r2SCAN meta-GGA predicts that a (203)-oriented surface of K6Pb2O5 (potassium lead oxide) in P-1, #2 (outermost layer PbO, subsurface K12Pb2O8) has an out-of-plane displacement of outer lead atoms (positive away from the slab centre) of 0.26 Å and an out-of-plane displacement of outer oxygen atoms (positive away from the slab centre) of -0.18 Å.